Calculated properties

amorphous Ga2O3, O atom (bonded to 3 Ga; 1.95 Å from the defect) at an O vacancy (charge +2; the missing O was bonded to 3 Ga; nearest metals Ga at 2.2 Å, Ga at 2.4 Å, Ga at 2.7 Å, Ga at 3.4 Å and Ga at 3.5 Å) by r2SCAN meta-GGA (remark: not checked against measurements; a learned potential made the glass; without the cell's charged background, about 0.2 eV higher per unit of positive charge; with the core hole its sign may differ) -> initial-state O 1s binding-energy shift (relative to its element's mean in the defect-free film) 0.19 eV, initial-state O 1s binding-energy shift (relative to the same atom without the defect) 0.32 eV
amorphous mixed oxide of indium, gallium and zinc in the atomic proportions 3:1:1, O atom (bonded to 2 In, 1 Ga and 1 Zn; 3.51 Å from the defect) at interstitial H (charge +1; as a hydroxyl; nearest metals Ga at 2.4 Å, Zn at 2.7 Å, Zn at 2.8 Å, Zn at 2.9 Å and Ga at 3.0 Å) by r2SCAN meta-GGA (remark: such values missed their lab check; a learned potential made the glass) -> quadrupole coupling C_Q of ¹⁷O 1.07 MHz, field-gradient asymmetry η 0.13